| compound | system | method | remark | highest harmonic vibrational frequency of the defect atoms (host fixed) [cm-1] | Bader charge q_Bader of that Cl [e] |
|---|---|---|---|---|---|
| interstitial Cl in amorphous In-Ga-Zn-O with an In:Ga:Zn atomic ratio of 1:2:1 | charge -1, as a chloride ion, with Cl bonded to Zn at 2.27 Å, Zn at 2.57 Å | r2SCAN | a learned potential made the glass | 287 | -0.68 |